| Compound | Symmetry | Theory | Mean C Bader volume [Å^3] | Mean H Bader volume [Å^3] | Mean O Bader volume [Å^3] | Mean N Bader volume [Å^3] | Mean S Bader volume [Å^3] |
|---|---|---|---|---|---|---|---|
| C16H12N4O2S | P-1 | r²SCAN+rVV10 | 10.1 | 6.4 | 16.1 | 12.3 | 20.7 |